Computed values

Y<sub>2</sub>MgSiO<sub>6</sub> (space group I4/m, #87) | r2SCAN+D3(BJ)-ATM (remark: doubtful: it includes the strain energy of another functional's geometry) | formation energy: -3.46 eV/atom
SnPt<sub>2</sub>Mg<sub>4</sub>Ge (space group P-6m2, #187) | OFR2 | formation energy: -0.54 eV/atom
ZnCd<sub>2</sub>Te<sub>3</sub> (space group Cmc2<sub>1</sub>, #36) | PET-OMat-S (machine-learned potential) | formation energy: -0.46 eV/atom
ordered PtS<sub>1.25</sub>Se<sub>0.75</sub> (space group Pm, #6) | r2SCAN+D3(BJ)-ATM+SOC | formation energy: -0.49 eV/atom
SnAlNi (space group F-43m, #216) | DFT (r2SCAN) | formation energy: -0.35 eV/atom
Ga<sub>2</sub>LiNaSe<sub>4</sub> (space group I-4, #82) | SCAN (remark: doubtful: it includes the strain energy of another functional's geometry) | formation energy: -0.97 eV/atom
LiYC (space group F-43m) | DFT (r2SCAN) | formation energy: -0.31 eV/atom
Al<sub>2</sub>TaW (space group Cmmm, #65) | MS1 | formation energy: -0.06 eV/atom
Au<sub>2</sub>B (space group Pnnm, #58) | hybrid DFT (HSE06) | formation energy: 0.60 eV/atom
TiNb5 (space group P-6m2) | DFT (r2SCAN) | formation energy: 0.16 eV/atom
CdCuAgSiSe<sub>4</sub> (space group I-4, #82) | vdW-DF3-opt1 (remark: doubtful: it includes the strain energy of another functional's geometry) | formation energy: -0.32 eV/atom
Ti<sub>3</sub>S<sub>2</sub>O<sub>4</sub> (space group C2/m, #12) | r2SCAN+D3(BJ) | formation energy: -2.63 eV/atom
Ga<sub>3</sub>MoSc<sub>2</sub> (space group R-3m, #166) | r2SCAN-L | formation energy: -0.46 eV/atom
Mg<sub>2</sub>SbN (space group R-3m, #166) | PET-OMat-S (machine-learned potential) | formation energy: -0.56 eV/atom
PbNaSb (space group F-43m, #216) | MACE-MPA-0 (machine-learned potential) | formation energy: -0.20 eV/atom
MgCd3Ge8 (space group R-3m) | MACE-MPA-0 (machine-learned potential) | formation energy: 0.13 eV/atom